formula; case; method; remark; excess stress per surface in the direction of the 5.06 Å cell edge (positive values tensile) [N/m]; excess stress per surface transverse to the 5.06 Å cell edge (positive values tensile) [N/m]; magnitude of the excess shear stress per face along the 5.06 Å cell edge [N/m]
free-standing ZrO2 slab (parent phase: polar orthorhombic Pca21, orientation: (001), cation layers: 6); polar axis c, with 1 H2O taken up on each face per 27 Å² cell, faces named by its polarization as cut; r2SCAN+rVV10; "not checked against measurements; the film left that phase as it relaxed, and what it became depends on the search"; -1.36; 3.93; 0.85
t-Hf0.5Zr0.5O2 (001) slab in vacuum (P42/nmc, 6 cation layers); indexed on a 3.6 × 3.6 × 5.2 Å cell, Hf and Zr in alternate planes, with 1 NH3 taken up on each face per 26 Å² cell; r2SCAN+rVV10; "not checked against measurements; the film left that phase as it relaxed, and what it became depends on the search"; -3.60; -2.21; 4.72